Calculated properties

According to transition-state theory on optB88-vdW//r²SCAN+rVV10, MoCl5 adsorbed on a full inhibitor layer of 1-octanethiol (bound by OctSH + OH* → C8H17S* + H2O; 4.5 per nm²), less one molecule per cell, on amorphous Al2O3 with 7.2 OH per nm² (1.11 nm² cell, gas at 10 Pa) (remark: not checked against measurements; one patch of a glass that a learned potential made; the slab has a lower form; with estimated vibrations) has a log10 of the equilibrium fractional coverage by the intact molecule at 400 °C, ignoring reactions of -6.2.

According to ωB97X-D3(BJ), gaseous SiH2(OMe)2⁺ (doublet, cation of: dimethoxysilane) has a ZPE of 2.709 eV.

According to DD-RSH-CAM, Na substituting for Ga in α-Ga₂O₃ (R3̄c) has a highest thermodynamically stable charge state of 4 e and a lower limit of the stable charge states of -2 e.

According to LAK on r²SCAN geometries, an O atom (bonded to 2 Ga and 1 Zn; 3.37 Å from the defect) at an O vacancy holding one H (charge +1; as H on metal; the missing O was bonded to 1 Ga and 3 Zn; nearest metals Ga at 1.8 Å, Zn at 1.9 Å, Zn at 2.9 Å, Zn at 3.1 Å and Ga at 3.3 Å) in melt-quenched amorphous InGaZnO₄ (quench rate 3 K/ps) (remark: such values missed their lab check; a learned potential made the glass; includes a lasting rearrangement of the glass) has an electric quadrupole coupling constant C_Q of the O-17 nucleus of 4.32 MHz.